According to evGW0 from r2SCAN, tetragonal TlInTe2 in I4/mcm has an Eg^dir (evGW₀) of 1.47 eV.
At the r2SCAN+U level, titanium ruthenium oxide (TiRuO₄) in I4₁md, #109 shows an E_form of -2.26 eV per atom.
According to r2SCAN+U, lithium manganese oxide (Li₁₂MnO₇) in C2, #5 has a theoretical density of 2.40 g/cm3 and a signed distance to the hull of all other phases (positive above) of 21 meV/atom.
At the r2SCAN meta-GGA level, strontium magnesium germanide (SrMg₂Ge) in P4₂/mmc, #131 (remark: the magnetic order is undecided) shows a net magnetization of 0.09 Bohr magnetons per atom.
At the r2SCAN+rVV10 level, SnFe₄Se₃S₂ in P4/nmm, #129 shows a mean atomic volume of 21.2 Å³ per atom.
At the r2SCAN meta-GGA level, barium tin molybdenum nitride (Ba₂SnMo₂N₄) in P1, #1 shows an E_form of -0.71 eV per atom.
At the r2SCAN+DMFT at 600 K with a fixed double counting, paramagnetic level, yttrium manganese carbide (YMnC₂) in Cmcm, #63 (double counting: fixed, bands: r2scan, kelvin: 600) shows a charge gap of the paramagnetic DMFT solution of 0.0 eV, a largest persistent on-site moment along one axis in the paramagnetic DMFT solution of 1.16 μ_B and a largest single-axis instantaneous local moment from dynamical mean-field theory of 2.17 μ_B.
According to r2SCAN+U, yttrium tungsten oxide (Y₂W₂O₇) in C2, #5 has a mean atomic volume of 12.4 Å³ per atom.
At the diffusion Monte Carlo on cohesion (with LDA's fixed nodes, against r2SCAN) level, CsLiMgCl4 in P63 shows a DMC correction to the cohesive energy of 0.07 eV per atom.
At the r2SCAN+rVV10 level, V₂SiSe₅ in P2₁/m, #11 shows a theoretical density of 4.99 g/cm3, a signed distance to the hull of all other phases (positive above) of 9 meV/atom and an E_coh per atom of 4.34 eV per atom.
According to r2SCAN meta-GGA, titanium manganese carbide (Ti₁₅MnC₈) in R3m, #160 (remark: the magnetic order is undecided) has a net magnetization of 0.00 Bohr magnetons per atom.
At the r2SCAN+rVV10 level, NbCo2 in I4/mmm shows a theoretical density of 8.78 g/cm3 and a density of states at the Fermi level of 0.527 per eV per atom.